| compound | space group | method | result |
|---|---|---|---|
| PbSiO3 | C2/c | HSE06 | computed electronic band gap 4.34 eV |
| Y7Te8I5 | P1 | r2SCAN+rVV10 | crystallographic density D_x 5.07 g cm⁻³; decomposition energy (negative if stable) 38 meV atom⁻¹; cohesion energy 4.51 eV atom⁻¹ |